[DFT (r2SCAN)] a-InGaZnO4, O atom (bonded to 1 In, 1 Ga and 1 Zn; 2.87 Å from the defect) at an O vacancy holding two H (charge 0; as two H on metals; the missing O was bonded to 2 In, 1 Ga and 1 Zn; nearest metals In at 2.1 Å, Zn at 2.2 Å, Ga at 2.3 Å, In at 2.6 Å and Zn at 3.0 Å) (remark: such values missed their lab check; a learned potential made the glass): ¹⁷O quadrupolar coupling constant C_Q = 5.31 MHz, asymmetry parameter η of the electric field gradient tensor = 0.77
[HSE06 on r2SCAN geometries] amorphous In-Ga-Zn-O (In:Ga:Zn = 1:2:1), O atom (bonded to 1 In, 1 Ga and 1 Zn; to 1 In, 1 Ga and 2 Zn without the defect; 3.18 Å from the defect) at an O vacancy (charge +2; the missing O was bonded to 1 In and 2 Ga; nearest metals Ga at 2.1 Å, In at 2.4 Å, Ga at 2.5 Å, Ga at 3.2 Å and Ga at 3.4 Å) (remark: such values missed their lab check; a learned potential made the glass): ¹⁷O quadrupolar coupling constant C_Q = 2.45 MHz
[DFT (r2SCAN)] amorphous In-Ga oxide (In:Ga = 3:1), O atom (bonded to 1 In and 2 Ga at 1.84 to 2.18 Å), defect-free, quenched sample 3 (remark: such values missed their lab check; a learned potential made the glass): ¹⁷O quadrupolar coupling constant C_Q = 3.83 MHz, asymmetry parameter η of the electric field gradient tensor = 0.71
[DFT (r2SCAN)] amorphous In-Ga-Zn-O (In:Ga:Zn = 1:3:2), O atom (bonded to 2 In and 2 Ga at 1.91 to 2.55 Å), quenched, defect-free, sample ID 3 (remark: such values missed their lab check; a learned potential made the glass): ¹⁷O quadrupolar coupling constant C_Q = 3.89 MHz, asymmetry parameter η of the electric field gradient tensor = 0.73
[DFT (r2SCAN)] a-In-Ga-O (cation ratio In:Ga = 2:1), O atom (bonded to 2 In and 1 Ga; 2.24 Å from the defect) at interstitial H (charge +1; as a hydroxyl; nearest metals In at 2.6 Å, In at 2.6 Å, In at 2.9 Å, In at 3.2 Å and Ga at 3.4 Å) (remark: such values missed their lab check; a learned potential made the glass): ¹⁷O quadrupolar coupling constant C_Q = 4.30 MHz, asymmetry parameter η of the electric field gradient tensor = 0.59
[LAK on r2SCAN geometries] amorphous In-Ga-Zn oxide (In:Ga:Zn = 3:1:2), O atom (bonded to 3 In and 1 Zn; 3.21 Å from the defect) at interstitial H (charge +1; as a hydroxyl; nearest metals Zn at 2.3 Å, Ga at 2.4 Å, Zn at 2.7 Å, In at 2.8 Å and Ga at 2.9 Å) (remark: such values missed their lab check; a learned potential made the glass): ¹⁷O quadrupolar coupling constant C_Q = 1.98 MHz
[HSE06 on r2SCAN geometries] amorphous In-Ga-Zn-O (In:Ga:Zn = 1:1:4), O atom (bonded to 2 Ga and 1 Zn; 3.65 Å from the defect) at interstitial H (charge -1; as H on metal; nearest metals Ga at 1.5 Å, In at 2.3 Å, Zn at 2.5 Å, Zn at 2.5 Å and Zn at 3.1 Å) (remark: such values missed their lab check; a learned potential made the glass; usually not the lowest form at this charge; includes a lasting rearrangement of the glass): ¹⁷O quadrupolar coupling constant C_Q = 5.57 MHz
[LAK on r2SCAN geometries] a-In-Ga-O (cation ratio In:Ga = 1:1), O atom (bonded to 2 Ga; 2.83 Å from the defect) at interstitial H (charge -1; as a hydroxyl; nearest metals Ga at 2.3 Å, In at 2.5 Å, In at 2.8 Å, In at 3.1 Å and In at 3.4 Å) (remark: such values missed their lab check; a learned potential made the glass; metals trap two of the electrons, and in HSE06 such forms are almost never as stable as charge +1; includes a lasting rearrangement of the glass; the sign means little, as η is near 1): ¹⁷O quadrupolar coupling constant C_Q = 4.87 MHz
[DFT (r2SCAN)] amorphous In-Ga-Zn-O (In:Ga:Zn = 10:1:1), O atom (bonded to 3 In and 1 Zn; 2.94 Å from the defect) at an O vacancy (charge +2; the missing O was bonded to 3 In and 1 Zn; nearest metals Zn at 2.3 Å, In at 2.3 Å, In at 2.4 Å, In at 2.7 Å and Zn at 3.1 Å) (remark: such values missed their lab check; a learned potential made the glass): ¹⁷O quadrupolar coupling constant C_Q = 2.98 MHz, asymmetry parameter η of the electric field gradient tensor = 0.18
[LAK on r2SCAN geometries] amorphous In-Ga-Zn-O (In:Ga:Zn = 4:2:3), O atom (bonded to 2 In, 1 Ga and 1 Zn; 3.52 Å from the defect) at an O vacancy (charge 0; the missing O was bonded to 2 In, 1 Ga and 1 Zn; nearest metals In at 1.7 Å, Zn at 1.9 Å, In at 2.5 Å, Ga at 2.6 Å and Zn at 3.5 Å) (remark: such values missed their lab check; a learned potential made the glass; it may ionize in a larger cell): ¹⁷O quadrupolar coupling constant C_Q = -1.39 MHz
[LAK on r2SCAN geometries] amorphous In-Ga-Zn oxide (In:Ga:Zn = 1:3:6), O atom (bonded to 1 In, 1 Ga and 2 Zn; 2.99 Å from the defect) at an O vacancy (charge 0; the missing O was bonded to 1 In, 2 Ga and 1 Zn; nearest metals Ga at 1.7 Å, Ga at 1.7 Å, Zn at 1.8 Å, In at 2.7 Å and Ga at 3.2 Å) (remark: such values missed their lab check; a learned potential made the glass): ¹⁷O quadrupolar coupling constant C_Q = 1.34 MHz
[DFT (r2SCAN)] a-In2O3, O atom (bonded to 3 In at 2.04 to 2.07 Å), quenched, defect-free, sample ID 3 (remark: such values missed their lab check; a learned potential made the glass): ¹⁷O quadrupolar coupling constant C_Q = 4.53 MHz, asymmetry parameter η of the electric field gradient tensor = 0.55